DFT results

crystal & space group & theory & electronic contribution to the dielectric constant & lowest optical phonon frequency [cm⁻¹] & highest Γ-point phonon frequency including LO–TO splitting [cm⁻¹] & maximum principal refractive index n$_{max}$ & largest principal component of the Born dynamical charge on molybdenum [e] \\
\hline
RbTaMoO$_6$ & Cc, monoclinic & r2SCAN & 4.32 & 44 & 961 & 2.11 & 9.51 \\